Calculated properties

We ran PBEsol on BaSe6 (C2/c) and found that its average first-shell bond length around the Se site is 2.434 angstrom. We ran HSE06 on Ge2Bi2Se5 (Cm) and found that its average first-shell bond length around the Se site is 2.926 angstrom. We ran PBEsol on monoclinic MnFeSe3 (P2_1/m) and found that its average first-shell bond length around the Se site is 2.437 angstrom. We ran HSE06+D3 on monoclinic C16H12Se2 (P2_1/c) and found that its average first-shell bond length around the Se site is 1.856 angstrom. We ran HSE06 on monoclinic Sr2Ge3Se8 (C2/m) and found that its average first-shell bond length around the Se site is 2.559 angstrom. When monoclinic Y5Se7 (C2/m) is calculated with r2SCAN, the average first-shell bond length around the Se site is 2.905 angstrom. We ran r2SCAN on monoclinic NbTa2Se4 (Pm) and found that its average first-shell bond length around the Se site is 2.677 angstrom. When monoclinic HgZnSe2 (P2_1/m) is calculated with rev-vdW-DF2, the average first-shell bond length around the Se site is 2.576 angstrom. When monoclinic Si3CSe8 (C2) is calculated with r2SCAN, the average first-shell bond length around the Se site is 2.189 angstrom. We ran r2SCAN+D3(BJ) on monoclinic CH7P7Se4 (Pc) and found that its average first-shell bond length around the Se site is 2.091 angstrom. We ran r2SCAN on monoclinic NbCaBa2Se6 (C2/m) and found that its average first-shell bond length around the Se site is 2.573 angstrom. We ran r2SCAN+D3(BJ) on monoclinic N2Se3O (Cc) and found that its average first-shell bond length around the Se site is 1.748 angstrom. We ran r2SCAN on monoclinic W4Zn3MgSe16 (C2) and found that its average first-shell bond length around the Se site is 2.544 angstrom. When monoclinic NbCuSe3 (C2/m) is calculated with r2SCAN, the average first-shell bond length around the Se site is 2.472 angstrom. We ran r2SCAN+D3(BJ) on monoclinic C4H6Se4 (P2_1/c) and found that its average first-shell bond length around the Se site is 1.889 angstrom. We ran r2SCAN+rVV10 on monoclinic WZnSe4 (C2/c) and found that its average first-shell bond length around the Se site is 2.500 angstrom. When C12H16CdN2Se8 (C2/m) is calculated with r2SCAN+D3(BJ), the average first-shell bond length around the Se site is 1.610 angstrom.